When a surface Hf atom (bonded to 4 O and 3 Cl; 2.1 Å below the surface's top heavy atom; one of 3 alike) of chlorinated monoclinic HfO2(-111), with 2.3 terminal Cl and 6.9 bridging Cl per nm² is calculated with r2SCAN+rVV10, the minimum Hf–O bond length is 2.01 angstrom, the maximum Hf–O bond length is 2.18 angstrom, the minimum Hf–Cl bond length is 2.56 angstrom and the maximum Hf–Cl bond length is 2.68 angstrom.